Crystal	Space group	Theory	Surface energy σ [J m⁻²]
CdAsP(010) slab	I212121	r2SCAN meta-GGA	0.60
Hf10Y9N20(0001) slab	P-3m1	r2SCAN meta-GGA	0.37